We ran PW91 on Na6O2BrCl (#225) (remark: doubtful: the cell and its end members may not have kept one structure) and found that its excess enthalpy over a mechanical mixture of Pm-3m Na3OCl and Pm-3m Na3OBr is 1.012 meV/atom.